DFT results

r2SCAN+rVV10 gives the band of the O-H stretch of hydrogen-bonded OH bonded to Si (one mode per cell) at the reacting site after the step O-MoOCl3* + NH3 → O-MoOCl2(NH2)* + HCl (earlier: MoOCl4 binds at O-H and loses Cl as HCl) on hydroxylated (101) face of α-cristobalite SiO2 with 4.9 OH nm⁻² present as single silanols (cell area 1.6 nm²) (remark: such values missed their lab check in r2SCAN+rVV10; the product may have lower forms; rough for a hydrogen-bonded group) an anharmonic wavenumber estimated from a Morse potential of 3215 cm⁻¹. r2SCAN+rVV10 gives the band of the O-H stretch of hydrogen-bonded OH bonded to Ga and In (the lower in wavenumber of 2 such; one mode per cell) at the reacting site after the step O-H* + O-WF5* → (O)2WF4* + HF (earlier: WF6 binds at O-H and loses F as HF) on a-InGaZnO4 (6.9 OH/nm²) (cell area 1.2 nm²) (remark: such values missed their lab check in r2SCAN+rVV10; one small patch, and a learned potential made the glass; the product may have lower forms; rough for a hydrogen-bonded group) an anharmonic wavenumber estimated from a Morse potential of 2886 cm⁻¹.